First-principles data

Compound  Case  Method  Remark  D_0 [eV]
gas-phase dissociation AlH2Me → AlH2 + CH3  -  CCSD(T)//ωB97X-D3(BJ)  not checked against measurements  3.50
gas-phase dissociation HfCp(NH2)3 → HfCp(NH2)2 + NH2  -  PBE0-D3(BJ)//ωB97X-D3(BJ)  not checked against measurements  4.23
the gas-phase dissociation ZrCl2Br → ZrClBr + Cl  -  PBE0-D3(BJ)//ωB97X-D3(BJ)  not checked against measurements  5.20
vapor-phase elimination of atomic O from NbO(NH2)2 to give Nb(NH2)2  -  PBE0-D3(BJ)//ωB97X-D3(BJ)  not checked against measurements  7.59
vapor-phase elimination of atomic H from HNiPr2 to give (CH3)2CHNHC(CH3)2  parent molecule: diisopropylamine  B2GP-PLYP-D3(BJ)//ωB97X-D3(BJ)  not checked against measurements  3.70
vapor-phase elimination of atomic I from CH3I to give CH3  -  CCSD(T)//ωB97X-D3(BJ)  not checked against measurements  2.31
vapor-phase elimination of atomic H from ZrH3 to give ZrH2  -  PBE0-D3(BJ)//ωB97X-D3(BJ)  not checked against measurements  2.94
gas-phase dissociation GaBr3(py) → GaBr2(py) + Br  py: pyridine  r²SCAN-D4//ωB97X-D3(BJ)  not checked against measurements  3.79
gas-phase dissociation SiCl(OMe) → Si(OMe) + Cl  -  r²SCAN-D4//ωB97X-D3(BJ)  not checked against measurements  4.63
the gas-phase dissociation V(SH)4 → V(SH)3 + SH  -  r²SCAN-D4//ωB97X-D3(BJ)  not checked against measurements  2.88
reaction AlCl2(OSiH3)(g) → AlCl2(g) + SiH3O(g)  -  ωB97M-V//ωB97X-D3(BJ)  not checked against measurements  5.71
vapor-phase elimination of atomic F from SeOF to give SeO  -  ωB97M-V//ωB97X-D3(BJ)  not checked against measurements  3.42